Simulation summary

[LAK on r²SCAN geometries] P6₃mc phase of ZnO with 1.39% of its zinc atoms replaced by vanadium (5.9×10²⁰ cm⁻³), non-SOC calculation, ordered array of neutral impurities, host at its undoped r2SCAN lattice constants (remark: not checked against measurements): computed V d in-gap level position (majority spin, mean) relative to the valence band maximum = 1.20 eV, computed lower band edge of the majority-channel V d gap level with respect to the VBM = 1.19 eV, computed E_top of the majority-spin V d gap level − E_VBM = 1.20 eV, fractional occupation of the majority-spin V d level within the gap = 100 %, V contribution to the V d level within the band gap, majority-spin channel = 80 %